Simulation summary

r2SCAN meta-GGA gives the (010) FrPbBi surface (Imm2, no. 44) (14.3 Å thick film) a VBM depth below vacuum of 3.51 eV. GGA-PBEsol predicts that the (10-10) Ti3Cu4Ge2 surface (P-62m, no. 189) (5.3 Å thick film) has a theoretical energy band gap of 0.00 eV. r2SCAN+rVV10 gives RbAgC2 (P4/mmm, no. 123) a V/N of 26.0 Å³/atom. GGA-PBEsol gives the (010) TaMoN surface (Cm, no. 8) (4.4 Å thick film) an average DOS within approximately ±0.2 eV of the Fermi level of 0.623 states/eV per atom.